Computed values

Q: What does r2SCAN+rVV10 give for Y4PtAsTe2 in P2/m, no. 10?
A: The number of electrons in occupied 4d states per Y atom is 2.0, the number of electrons in occupied 5d states per Pt atom is 9.0, the band center ε_5d − EF of occupied Pt states is -3.65 eV, the number of electrons in occupied 4s states per As atom is 1.5, the band center ε_4s − EF of occupied As states is -11.08 eV and the number of electrons in occupied 4p states per As atom is 4.0.